First-principles data

According to HSE, the (1 0 1) surface plane of rutile vanadium(IV) oxide (4.8 Å film) has a net moment of 0.33 μB per atom.
According to AM05, orthorhombic BaAg₂VS₄ (space group I222) has a net moment of 0.13 μB per atom.
According to DFT-LDA, a (001)-oriented film of Fe₂PdNi₆ (about 7 Å thick (on the ordered crystal's own axes), with Pt for the outermost Ni) has a net moment of 1.06 μB per atom.
At the GGA-PBEsol level, the (1 0 0) surface plane of orthorhombic ZrCoSi₃ (space group Cmmm) (3.8 Å film) shows a net moment of 0.12 μB per atom.